{"formula": "titanium(IV) oxide(B)", "case": "sheared by +1.5% between the [001] and [010] axes", "xc": "r2SCAN+D3(BJ)-ATM", "calculated smallest direct gap [eV]": 3.399, "experiment": "unstrained TiO2 (anatase, I41/amd): smallest direct gap 3.5 eV"}
{"formula": "F5SrTi", "sg": "C2/c", "case": "6 GPa", "xc": "DFT (LDA)", "net moment [μB/atom]": 0.14}
{"formula": "BiSbSc2", "sg": "P63/mmc", "case": "+1.5% equibiaxial strain in (0001)", "xc": "BEEF-vdW", "volume [Å³/atom]": 27.5}
{"formula": "ordered W0.75Mo0.25", "sg": "Cmmm", "xc": "DFT-r2SCAN", "energy of formation [eV/atom]": 0.00}
{"formula": "AuGaS2", "sg": "Cc", "xc": "DFT-PBEsol", "remark": "without LO-TO splitting", "top optical phonon [cm-1]": 393}
{"formula": "Ca5MgTe6", "sg": "P31m", "xc": "DFT-PBEsol", "mean electronic relative permittivity": 5.361, "long-wavelength refractive index (mean over directions)": 2.315}
{"formula": "ordered AlTeBr0.25Cl0.25I0.5", "sg": "P1", "xc": "rVV10", "bulk modulus [GPa]": 14}
{"formula": "Al3Mo2", "sg": "C2/m", "xc": "SevenNet-l3i5 (machine-learned potential)", "remark": "doubtful: it relaxed to a cell whose proportions differ from the given one's by over 8%", "energy of formation [eV/atom]": -0.25}
{"formula": "Li2NaS9", "sg": "Imm2", "xc": "PBEsol+D3(BJ)", "density of states within about 0.4 eV of the Fermi level [states/eV per atom]": 0.190}
{"formula": "CuMoV2", "sg": "Fm-3m", "xc": "DFT-HSE06", "calculated band gap [eV]": 0.00}
{"formula": "AgAl5", "sg": "C2/m", "xc": "r2SCAN-L", "density of states within about 0.2 eV of the Fermi level [states/eV per atom]": 0.364}
{"formula": "LaPRh", "sg": "I41md", "xc": "BEEF-vdW", "energy of formation [eV/atom]": -1.27}